DFT results

amorphous SiO2 with 4.1 OH per nm², RuO4 adsorbed on a full inhibitor layer of methanesulfonic acid (bound by MeSO3H + OH* → CH3SO3* + H2O; 3.4 per nm²), 1.45 nm² cell by transition-state theory on HSE06-D3(BJ)//r²SCAN+rVV10 (remark: not checked against measurements; one patch of a glass that a learned potential made; the slab has a lower form; with estimated vibrations) -> Arrhenius activation energy of molecular desorption (250 °C) 0.46 eV, log10 of the rate constant of molecular desorption in s⁻¹ (150 °C) 9.9, log10 of the rate constant of molecular desorption in s⁻¹ (250 °C) 11.0, log10 of the rate constant of molecular desorption in s⁻¹ (350 °C) 11.7
amorphous Si3N4, surface groups: 4.3 NH2/nm² + 4.3 NH/nm², methoxo(methyl)bis(methylcyclopentadienyl)hafnium adsorbed on a full inhibitor layer of acetic acid (bound by AcOH + NH2* → C2H3O2* + NH3; 4.3 per nm²), less one molecule per cell,, simulation cell cross-section 1.16 nm² by transition-state theory on ωB97M-V//r²SCAN+rVV10 (remark: not checked against measurements; one patch of a glass that a learned potential made; the slab has a lower form; with estimated vibrations) -> Arrhenius activation energy of molecular desorption (250 °C) 1.10 eV, log10 of the rate constant of molecular desorption in s⁻¹ (150 °C) 5.6, log10 of the rate constant of molecular desorption in s⁻¹ (250 °C) 8.1, log10 of the rate constant of molecular desorption in s⁻¹ (350 °C) 9.8